First-principles data

1. MgGaAl [Imma]: AM05 formation energy -0.05 eV per atom
2. Ti5VAl2C4 [P-3m1]: r²SCAN volume 12.4 Å³ per atom
3. rhombohedral Zn2RbBO3Br2 [R32]: GGA-PBEsol volume 23.1 Å³ per atom
4. tetragonal intermetallic WAl [P4/nmm]: DFT-LDA lowest optical phonon at the zone centre (negative if imaginary) 154.2 cm⁻¹